Task: estimate the r²SCAN result for Pd4AgGa (Cmmm).
Answer: permittivity at 633 nm (ε1) -9.0 and permittivity at 633 nm (ε2) 16

Task: estimate the r²SCAN result for Ti2MnFe3 (R-3m).
Answer: mean Bader basin volume (Ti) 11.1 Å³, mean Bader basin volume (Mn) 14.3 Å³ and mean Bader basin volume (Fe) 14.7 Å³

Q: What does r²SCAN give for Ra2PuTiO6 (Fm-3m)?
A: The volume is 15.1 Å³ per atom.

Q: What does r2SCAN+rVV10 give for Ba3GaBi3 (Cmce)?
A: The distance to the next valence band is 0.00 eV.

Q: What does r²SCAN give for La3Ni2P2N3 (I4/mmm)?
A: The mean Bader charge (La) is 1.75 e, the mean Bader charge (Ni) is 0.00 e, the mean Bader charge (P) is 0.24 e and the mean Bader charge (N) is -1.91 e.

Task: estimate the r2SCAN+rVV10 result for K6CaI8 (Fm-3m).
Answer: volume 44.9 Å³ per atom

Q: What does r²SCAN give for Zr2PtAl (Amm2)?
A: The interband ε2 (0.5 eV) is 40, the interband ε2 (0.75 eV) is 39, the interband ε2 (1 eV) is 41, the interband ε2 (1.25 eV) is 27, the interband ε2 (1.5 eV) is 27 and the interband ε2 (2 eV) is 17.

Task: estimate the r2SCAN+rVV10 result for Er6NiI10 (P-1).
Answer: nearest neighbours (Er–Ni) 2.58 Å and nearest neighbours (Er–I) 2.99 Å

Task: estimate the r²SCAN result for ScPd5S (P4/mmm).
Answer: permittivity at 633 nm (ε1) -1.1 and permittivity at 633 nm (ε2) 25

Q: What does r²SCAN give for Zr3Zn3C (Fd-3m)?
A: The unscreened plasma energy of free electrons is 1.73 eV, the sunlight absorbed by an opaque piece is 45 %, the daylight through a 10 nm film is 27 % and the mean interband ε2 from 800 to 2500 nm is 39.

Task: estimate the r²SCAN result for Ti3TaNi2 (P4/mmm).
Answer: interband ε2 (3 eV) 18 and interband ε2 (5 eV) 12

Q: What does r²SCAN give for Ni2Rh4IrPt2 (C2/m)?
A: The mean Bader basin volume (Ni) is 10.3 Å³, the mean Bader basin volume (Rh) is 13.8 Å³, the mean Bader basin volume (Ir) is 15.2 Å³ and the mean Bader basin volume (Pt) is 15.7 Å³.